Computed values

[HSE06 with independent particles, at long wavelengths] orthorhombic calcium titanium oxide [Pnma], wavelength: 589: static refractive index (HSE06, independent-particle approximation) = 2.15, static-limit birefringence Δn(0) at the HSE06 independent-particle level = 0.003 [experiment: refractive index = 2.3 (perovskite, orthorhombic, single crystal, at 589 nm, mean of the principal indices), size of the birefringence = 0.017 (perovskite, at 589 nm)]
[HSE06 with independent particles, at long wavelengths] Ba2ErSbO6 [Fm-3m], wavelength: 420: static refractive index (HSE06, independent-particle approximation) = 1.903, static-limit birefringence Δn(0) at the HSE06 independent-particle level = 0.000
[HSE06 with independent particles, at long wavelengths] monoclinic gallium(III) oxide, wavelength: 589: static refractive index (HSE06, independent-particle approximation) = 1.83, static-limit birefringence Δn(0) at the HSE06 independent-particle level = 0.025 [experiment: refractive index = 1.92 (at 589 nm)]